{"compound": "orthorhombic YCuO3", "space_group": "Pnma", "method": "DFT (r2SCAN)", "r.m.s. amplitude of vibration of oxygen parallel to the a axis at 298 K [Å]": 0.084, "u_rms(O) along b at 298 K [Å]": 0.071, "u_rms of O along c at 298 K [Å]": 0.074}
{"compound": "orthorhombic BaCu2Se2", "method": "DFT (r2SCAN)", "r.m.s. amplitude of vibration of barium parallel to the a axis at 298 K [Å]": 0.111, "u_rms(Ba) along b at 298 K [Å]": 0.093, "u_rms of Ba along c at 298 K [Å]": 0.094, "r.m.s. amplitude of vibration of copper parallel to the a axis at 298 K [Å]": 0.135, "u_rms(Cu) along b at 298 K [Å]": 0.135, "u_rms of Cu along c at 298 K [Å]": 0.129}
{"compound": "monoclinic Zr2Ti2C3", "space_group": "C2/m", "method": "DFT (r2SCAN)", "r.m.s. amplitude of vibration of zirconium parallel to the a axis at 298 K [Å]": 0.051, "u_rms(Zr) along b at 298 K [Å]": 0.050, "u_rms of Zr along c at 298 K [Å]": 0.053, "r.m.s. amplitude of vibration of titanium parallel to the a axis at 298 K [Å]": 0.055, "u_rms(Ti) along b at 298 K [Å]": 0.057, "u_rms of Ti along c at 298 K [Å]": 0.052}
{"compound": "orthorhombic Li5ReN4", "space_group": "Pmmn", "method": "DFT (r2SCAN)", "r.m.s. amplitude of vibration of nitrogen parallel to the a axis at 298 K [Å]": 0.082, "u_rms(N) along b at 298 K [Å]": 0.083, "u_rms of N along c at 298 K [Å]": 0.082}
{"compound": "KAgF3", "space_group": "Pnma", "method": "DFT (r2SCAN)", "r.m.s. amplitude of vibration of potassium parallel to the a axis at 298 K [Å]": 0.157, "u_rms(K) along b at 298 K [Å]": 0.145, "u_rms of K along c at 298 K [Å]": 0.150, "r.m.s. amplitude of vibration of silver parallel to the a axis at 298 K [Å]": 0.104, "u_rms(Ag) along b at 298 K [Å]": 0.094, "u_rms of Ag along c at 298 K [Å]": 0.101}
{"compound": "rhombohedral GaVF6", "space_group": "R-3", "method": "r²SCAN+U", "u_rms of Ga along c at 298 K [Å]": 0.071, "square root of the mean-square displacement (MSD) of Ga along an axis normal to c at 298 K [Å]": 0.074, "u_rms of V along c at 298 K [Å]": 0.070, "square root of the mean-square displacement (MSD) of V along an axis normal to c at 298 K [Å]": 0.072, "u_rms of F along c at 298 K [Å]": 0.104, "square root of the mean-square displacement (MSD) of F along an axis normal to c at 298 K [Å]": 0.101}
{"compound": "köttigite (Zn3(AsO4)2·8H2O)", "method": "r²SCAN+rVV10", "r.m.s. amplitude of vibration of arsenic parallel to the a axis at 298 K [Å]": 0.074, "u_rms(As) along b at 298 K [Å]": 0.088, "u_rms of As along c at 298 K [Å]": 0.073, "r.m.s. amplitude of vibration of oxygen parallel to the a axis at 298 K [Å]": 0.110, "u_rms(O) along b at 298 K [Å]": 0.109, "u_rms of O along c at 298 K [Å]": 0.102}
{"compound": "trigonal CaFeTeO6", "space_group": "P-31c", "method": "r²SCAN+U", "remark": "Force constants that were fitted to randomly displaced supercells do give a clearly imaginary mode, which these waves may have missed", "u_rms of O along c at 298 K [Å]": 0.092, "square root of the mean-square displacement (MSD) of O along an axis normal to c at 298 K [Å]": 0.085}
{"compound": "orthorhombic SmPS", "space_group": "Pnma", "method": "DFT (r2SCAN)", "r.m.s. amplitude of vibration of sulfur parallel to the a axis at 298 K [Å]": 0.075, "u_rms(S) along b at 298 K [Å]": 0.073, "u_rms of S along c at 298 K [Å]": 0.082}
{"compound": "PrBr3", "space_group": "P63/m", "method": "r²SCAN+rVV10", "u_rms of Pr along c at 298 K [Å]": 0.091, "square root of the mean-square displacement (MSD) of Pr along an axis normal to c at 298 K [Å]": 0.105, "u_rms of Br along c at 298 K [Å]": 0.110, "square root of the mean-square displacement (MSD) of Br along an axis normal to c at 298 K [Å]": 0.112}
{"compound": "monoclinic Mg3PdO2(BO3)2", "space_group": "C2/m", "method": "DFT (r2SCAN)", "r.m.s. amplitude of vibration of boron parallel to the a axis at 298 K [Å]": 0.065, "u_rms(B) along b at 298 K [Å]": 0.070, "u_rms of B along c at 298 K [Å]": 0.061, "r.m.s. amplitude of vibration of oxygen parallel to the a axis at 298 K [Å]": 0.069, "u_rms(O) along b at 298 K [Å]": 0.079, "u_rms of O along c at 298 K [Å]": 0.065}
{"compound": "orthorhombic MnVF5·2H2O", "space_group": "Imma", "method": "r²SCAN+U", "r.m.s. amplitude of vibration of manganese parallel to the a axis at 298 K [Å]": 0.090, "u_rms(Mn) along b at 298 K [Å]": 0.102, "u_rms of Mn along c at 298 K [Å]": 0.111, "r.m.s. amplitude of vibration of vanadium parallel to the a axis at 298 K [Å]": 0.071, "u_rms(V) along b at 298 K [Å]": 0.081, "u_rms of V along c at 298 K [Å]": 0.096}
{"compound": "hexagonal Nd3NiAlS7", "space_group": "P6_3", "method": "DFT (r2SCAN)", "u_rms of Nd along c at 298 K [Å]": 0.094, "square root of the mean-square displacement (MSD) of Nd along an axis normal to c at 298 K [Å]": 0.089, "u_rms of Ni along c at 298 K [Å]": 0.098, "square root of the mean-square displacement (MSD) of Ni along an axis normal to c at 298 K [Å]": 0.094, "u_rms of Al along c at 298 K [Å]": 0.079, "square root of the mean-square displacement (MSD) of Al along an axis normal to c at 298 K [Å]": 0.094}
{"compound": "YVF7", "space_group": "P21/c", "method": "r²SCAN+U", "r.m.s. amplitude of vibration of yttrium parallel to the a axis at 298 K [Å]": 0.074, "u_rms(Y) along b at 298 K [Å]": 0.072, "u_rms of Y along c at 298 K [Å]": 0.075, "r.m.s. amplitude of vibration of vanadium parallel to the a axis at 298 K [Å]": 0.076, "u_rms(V) along b at 298 K [Å]": 0.073, "u_rms of V along c at 298 K [Å]": 0.071}
{"compound": "orthorhombic Ba3BiO3Cl3", "space_group": "Pnma", "method": "r²SCAN+rVV10", "r.m.s. amplitude of vibration of barium parallel to the a axis at 298 K [Å]": 0.116, "u_rms(Ba) along b at 298 K [Å]": 0.113, "u_rms of Ba along c at 298 K [Å]": 0.122, "r.m.s. amplitude of vibration of bismuth parallel to the a axis at 298 K [Å]": 0.108, "u_rms(Bi) along b at 298 K [Å]": 0.113, "u_rms of Bi along c at 298 K [Å]": 0.107}
{"compound": "calcite-type InBO3", "method": "DFT (r2SCAN)", "u_rms of In along c at 298 K [Å]": 0.064, "square root of the mean-square displacement (MSD) of In along an axis normal to c at 298 K [Å]": 0.062, "u_rms of B along c at 298 K [Å]": 0.076, "square root of the mean-square displacement (MSD) of B along an axis normal to c at 298 K [Å]": 0.064, "u_rms of O along c at 298 K [Å]": 0.089, "square root of the mean-square displacement (MSD) of O along an axis normal to c at 298 K [Å]": 0.071}
{"compound": "rhombohedral MgHfO3", "space_group": "R-3", "method": "DFT (r2SCAN)", "u_rms of Mg along c at 298 K [Å]": 0.074, "square root of the mean-square displacement (MSD) of Mg along an axis normal to c at 298 K [Å]": 0.073, "u_rms of Hf along c at 298 K [Å]": 0.061, "square root of the mean-square displacement (MSD) of Hf along an axis normal to c at 298 K [Å]": 0.058, "u_rms of O along c at 298 K [Å]": 0.074, "square root of the mean-square displacement (MSD) of O along an axis normal to c at 298 K [Å]": 0.071}
{"compound": "hexagonal Y4MnOSe6", "space_group": "P6_3mc", "method": "DFT (r2SCAN)", "u_rms of Se along c at 298 K [Å]": 0.102, "square root of the mean-square displacement (MSD) of Se along an axis normal to c at 298 K [Å]": 0.107}
{"compound": "SrLaZnRuO6", "space_group": "Pc", "method": "DFT (r2SCAN)", "r.m.s. amplitude of vibration of strontium parallel to the a axis at 298 K [Å]": 0.083, "u_rms(Sr) along b at 298 K [Å]": 0.086, "u_rms of Sr along c at 298 K [Å]": 0.085, "r.m.s. amplitude of vibration of lanthanum parallel to the a axis at 298 K [Å]": 0.080, "u_rms(La) along b at 298 K [Å]": 0.082, "u_rms of La along c at 298 K [Å]": 0.082}
{"compound": "BaMn2O4(O2)2", "space_group": "Fddd", "method": "DFT (r2SCAN)", "r.m.s. amplitude of vibration of barium parallel to the a axis at 298 K [Å]": 0.093, "u_rms(Ba) along b at 298 K [Å]": 0.102, "u_rms of Ba along c at 298 K [Å]": 0.140, "r.m.s. amplitude of vibration of manganese parallel to the a axis at 298 K [Å]": 0.064, "u_rms(Mn) along b at 298 K [Å]": 0.098, "u_rms of Mn along c at 298 K [Å]": 0.110}
{"compound": "Ca2MnSbO6", "space_group": "P21/m", "method": "r²SCAN+U", "r.m.s. amplitude of vibration of antimony parallel to the a axis at 298 K [Å]": 0.056, "u_rms(Sb) along b at 298 K [Å]": 0.050, "u_rms of Sb along c at 298 K [Å]": 0.053, "r.m.s. amplitude of vibration of oxygen parallel to the a axis at 298 K [Å]": 0.084, "u_rms(O) along b at 298 K [Å]": 0.081, "u_rms of O along c at 298 K [Å]": 0.082}
{"compound": "YPt2B2C", "space_group": "I4/mmm", "method": "DFT (r2SCAN)", "u_rms of Y along c at 298 K [Å]": 0.093, "square root of the mean-square displacement (MSD) of Y along an axis normal to c at 298 K [Å]": 0.080, "u_rms of Pt along c at 298 K [Å]": 0.092, "square root of the mean-square displacement (MSD) of Pt along an axis normal to c at 298 K [Å]": 0.057, "u_rms of B along c at 298 K [Å]": 0.078, "square root of the mean-square displacement (MSD) of B along an axis normal to c at 298 K [Å]": 0.084}
{"compound": "monoclinic CaH2P4O12", "space_group": "P2_1/c", "method": "DFT (r2SCAN)", "r.m.s. amplitude of vibration of phosphorus parallel to the a axis at 298 K [Å]": 0.108, "u_rms(P) along b at 298 K [Å]": 0.099, "u_rms of P along c at 298 K [Å]": 0.091, "r.m.s. amplitude of vibration of oxygen parallel to the a axis at 298 K [Å]": 0.134, "u_rms(O) along b at 298 K [Å]": 0.121, "u_rms of O along c at 298 K [Å]": 0.128}
{"compound": "rhombohedral Rb2Nb6VCl18", "space_group": "R-3", "method": "r²SCAN+U", "u_rms of Cl along c at 298 K [Å]": 0.114, "square root of the mean-square displacement (MSD) of Cl along an axis normal to c at 298 K [Å]": 0.113}
{"compound": "tetragonal ordered BaZr0.5Ti0.5N2", "space_group": "P4mm", "method": "DFT (r2SCAN)", "u_rms of Ba along c at 298 K [Å]": 0.092, "square root of the mean-square displacement (MSD) of Ba along an axis normal to c at 298 K [Å]": 0.090, "u_rms of Zr along c at 298 K [Å]": 0.065, "square root of the mean-square displacement (MSD) of Zr along an axis normal to c at 298 K [Å]": 0.061, "u_rms of Ti along c at 298 K [Å]": 0.068, "square root of the mean-square displacement (MSD) of Ti along an axis normal to c at 298 K [Å]": 0.064}
{"compound": "RbHB2P2O9", "space_group": "P21/c", "method": "DFT (r2SCAN)", "r.m.s. amplitude of vibration of oxygen parallel to the a axis at 298 K [Å]": 0.103, "u_rms(O) along b at 298 K [Å]": 0.104, "u_rms of O along c at 298 K [Å]": 0.114}
{"compound": "triclinic SrCaCo(PO4)2", "space_group": "P-1", "method": "r²SCAN+U", "r.m.s. amplitude of vibration of strontium parallel to the a axis at 298 K [Å]": 0.109, "u_rms(Sr) along b at 298 K [Å]": 0.097, "u_rms of Sr along c at 298 K [Å]": 0.089, "r.m.s. amplitude of vibration of calcium parallel to the a axis at 298 K [Å]": 0.099, "u_rms(Ca) along b at 298 K [Å]": 0.083, "u_rms of Ca along c at 298 K [Å]": 0.083}
{"compound": "orthorhombic Cu2Cr3HfS8", "space_group": "Pmna", "method": "DFT (r2SCAN)", "r.m.s. amplitude of vibration of hafnium parallel to the a axis at 298 K [Å]": 0.090, "u_rms(Hf) along b at 298 K [Å]": 0.087, "u_rms of Hf along c at 298 K [Å]": 0.092, "r.m.s. amplitude of vibration of sulfur parallel to the a axis at 298 K [Å]": 0.080, "u_rms(S) along b at 298 K [Å]": 0.081, "u_rms of S along c at 298 K [Å]": 0.081}
{"compound": "orthorhombic Tb3SbO7", "space_group": "Cmcm", "method": "DFT (r2SCAN)", "r.m.s. amplitude of vibration of oxygen parallel to the a axis at 298 K [Å]": 0.093, "u_rms(O) along b at 298 K [Å]": 0.082, "u_rms of O along c at 298 K [Å]": 0.074}
{"compound": "MnWO4", "space_group": "P2/c", "method": "r²SCAN+U", "r.m.s. amplitude of vibration of oxygen parallel to the a axis at 298 K [Å]": 0.082, "u_rms(O) along b at 298 K [Å]": 0.086, "u_rms of O along c at 298 K [Å]": 0.084}
{"compound": "orthorhombic Ti3SiO", "space_group": "Cmcm", "method": "DFT (r2SCAN)", "r.m.s. amplitude of vibration of titanium parallel to the a axis at 298 K [Å]": 0.061, "u_rms(Ti) along b at 298 K [Å]": 0.064, "u_rms of Ti along c at 298 K [Å]": 0.058, "r.m.s. amplitude of vibration of silicon parallel to the a axis at 298 K [Å]": 0.067, "u_rms(Si) along b at 298 K [Å]": 0.066, "u_rms of Si along c at 298 K [Å]": 0.060}
{"compound": "hexagonal MnNb3S6", "space_group": "P6_322", "method": "DFT (r2SCAN)", "u_rms of Mn along c at 298 K [Å]": 0.078, "square root of the mean-square displacement (MSD) of Mn along an axis normal to c at 298 K [Å]": 0.098, "u_rms of Nb along c at 298 K [Å]": 0.072, "square root of the mean-square displacement (MSD) of Nb along an axis normal to c at 298 K [Å]": 0.063, "u_rms of S along c at 298 K [Å]": 0.077, "square root of the mean-square displacement (MSD) of S along an axis normal to c at 298 K [Å]": 0.073}